Calculated properties

[HSE12] InBi (P4/nmm, tetragonal), biaxially strained by +1.6% in the (110) plane (remark: doubtful: the k-mesh, or the interpolation on it, may be too coarse): density of states within about 0.2 eV of the Fermi level = 0.106 states/eV per atom